Task: estimate the PBEsol result for tetragonal Pd₃CoSr₂Ge₄ (P4̄m2).
Answer: D_calc 7.476 g/cm³, average nearest-neighbor distance 2.648 Å, a-axis lattice constant 4.265 Å, c lattice constant 10.31 Å and mean distance between the Ge site and its first-shell neighbors 2.503 Å

Q: What does HSE06 give for rhombohedral Lu₂MgSiSe₆ (R3̄)?
A: The calculated band gap is 1.40 eV.

Task: estimate the HSE06+D3 result for monoclinic C₁₂Cl₈N₄S₂ (C2/m).
Answer: a-axis lattice constant 10.06 Å, b-axis lattice constant 6.939 Å, c lattice constant 13.28 Å, D_calc 1.964 g/cm³, average nearest-neighbor distance 1.484 Å and cell angle beta (conventional cell) 91.42 deg

Task: estimate the PBEsol+DMFT result for orthorhombic MoTaN₂ (Pmma).
Answer: largest paramagnetic-state d-shell local moment at long times 0.133 Bohr magnetons, maximum short-time (τ = 0) d-shell moment 1.688 Bohr magnetons and quasiparticle mass enhancement 1/Z 1.117

Task: estimate the PBEsol result for tetragonal Al₃B₂Sb₅ (I4̄m2) (-1.5% (001) biaxial strain).
Answer: E_strain 3.917 meV/atom and mean in-plane normal stress in the tension-positive convention -1.744 GPa

Task: estimate the PBEsol result for monoclinic ordered In₀.₄Al₀.₂Ga₀.₄P₀.₈As₀.₂ (Cm) ([100] axis strained uniaxially by -1.2%).
Answer: electron effective mass 0.10 m0

Task: estimate the PET-OMat-S (machine-learned potential) result for tetragonal NpAsS (P4/nmm).
Answer: cell volume per atom 20.1 Å3/atom

Task: estimate the DD-PBE0 result for trigonal ScYCs₂Te₄ (P3̄m1).
Answer: calculated lowest direct bandgap 2.329 eV

Task: estimate the HSE06 result for ZrCrAs (Pnma).
Answer: ΔHf -0.85 eV/atom

Q: What does SG4 give for orthorhombic Ti₂Ba₃O₇ (Imm2) (-3% biaxial strain in (010), no Poisson relaxation)?
A: The electron effective mass is 0.58 m0.

Q: What does r2SCAN give for tetragonal AlCoFe₂C (P4/mmm) (remark: doubtful)?
A: The orbital magnetic moment of the most magnetic element is 0.036 Bohr magnetons.

Q: What does LDA give for tetragonal Ga₅OsU (P4/mmm)?
A: The density of states within about 0.4 eV of the Fermi energy is 0.831 states/eV per atom and the maximum atom-resolved spin moment is 1.208 Bohr magnetons.